First-principles data

compound, system, theory, maximum magnitude of the restoring force acting on the outgoing AlF [eV/Å], upward displacement of the AlF at maximum restoring force [Å], polar emission angle of AlF on clearing the surface [degrees], translational kinetic energy of AlF parallel to the surface at the moment of escape [eV], kinetic energy of AlF in its center-of-mass frame as it clears the surface [eV], slab kinetic energy at the moment of AlF escape [eV]
initially clean Al(111) with 3.6 F atoms added per nm², "recoil ejection of AlF from the surface, single trajectory, E_recoil = 5.645 eV, AlF kicked collectively along the outward normal, 3 Al–Al + 2 Al–F bonds to the surface, Al depth 1.57 Å below the top atom, cell area 0.83 nm², 0 K", r²SCAN molecular dynamics, 3.63, 0.82, 48, 0.23, 0.41, 0.62